As_Ge in In2GeTe (space group I-42d, no. 122) (1 in 8) was studied in DFT (r2SCAN), where its lattice constant a equals 6.425 Å, its lattice constant c equals 12.80 Å, its mean distance from the doped site to its 4 nearest neighbours equals 2.678 Å and its change in volume per atom equals 0.818 %.